DFT results

Na/Zn(0001) (single adatom) by r2SCAN+rVV10 -> shortest distance to an Zn atom at the transition state of the lowest-barrier hop 2.88 Å, h_TS of the easiest hop (zero at the clean surface's outermost atom) 2.34 Å, Bader charge at the saddle point for the most favorable hop 0.85 e, absolute Hirshfeld spin moment of the adatom at the saddle point of the easiest hop 0.00 Bohr magnetons